DFT results

Within GFN1-xTB (tight binding), C7Ge4Si (P3m1) (remark: doubtful: the cell is unstable against strain in DFT) is found to have a c11 of 317.3 GPa, a c12 of 134.9 GPa, a c13 of 48.93 GPa, a c33 of 164.8 GPa and a c44 of -19.03 GPa. CoRhF6 (R-3) was studied in r²SCAN, where its total magnetic moment per atom equals 0.50 Bohr magnetons per atom. Ba4As9P3 (P1) was studied in LDA (remark: doubtful: it includes the strain energy of another functional's geometry), where its BaP3–BaAs3 mixing energy (P21/c endmembers as reference) equals 0.764 meV/atom. Within HSE06, Ca2CdNi2 (Immm) is found to have a lowest zone-centre optic mode frequency (negative when imaginary) of 98.35 1/cm. Au2Cu (I4/mcm) was studied in PBEsol (remark: doubtful), where its DOS near EF (about ±0.2 eV) equals 0.333 states/eV per atom. Within HSE06, Cd2Pb2STe3 (P3m1) is found to have a calculated minimum direct energy gap of 1.981 eV and a hole effective mass mh* harmonically averaged over directions of 0.588 m_0. InGaAsP (P-4m2) (+0.75% strain applied along the [001] axis) was studied in r²SCAN, where its volume per atom equals 24.2 Å³ per atom. Sr3CdIn6O12Te (R3m) was studied in PBEsol, where its volume per atom equals 22.0 Å³ per atom. Within PBEsol, BaAl2Se2Te2 (Cccm) (-2% strain applied along the [100] axis) is found to have a strain-induced change in total energy of 2.476 meV/atom and a uniaxial stress (tension positive) of -1.260 GPa. Within r²SCAN, TiSn3S4Se4 (P3m1) (remark: doubtful: it includes the strain energy of another functional's geometry) is found to have a heat of formation of -0.65 eV/atom. Ba2ZnO2Cl2 (C2/m) was studied in LDA, where its heat of formation equals -2.74 eV/atom. BiGaS3 (P21/m) was studied in PET-OMAD-S (machine-learned potential), where its volume per atom equals 25.2 Å³ per atom. In2AlN2Sb (P3m1) was studied in PBEsol (remark: doubtful: the cell is unstable against strain in DFT), where its c11 equals 161.4 GPa, its c12 equals 68.26 GPa, its c13 equals 18.58 GPa, its c33 equals 75.83 GPa and its c44 equals -38.48 GPa. Within PBEsol, sodium metaborate (Cmc21) (+3% axial strain along [010] at fixed cross-section) is found to have a lowest zone-centre optic mode frequency (negative when imaginary) of 75.04 1/cm. Within BEEF-vdW, ScPtAgIn (F-43m) (remark: without LO-TO splitting) is found to have a highest optical phonon frequency at Γ of 194 1/cm. GaSiO3 (P-31m) was studied in AM05, where its average high-frequency dielectric constant equals 3.470, its n_avg (long-wavelength limit, mean over directions) equals 1.863 and its refractive index difference ne − no equals 0.077.